Simulation summary

crystal; symmetry; functional; V/N [Å^3/atom]
Zr2Au3; P4/nmm, no. 129; r²SCAN; 19.2